First-principles data

CaAgAs [P63/mmc, No. 194]; SevenNet-0 (machine-learned potential); formation energy: -0.77 eV/atom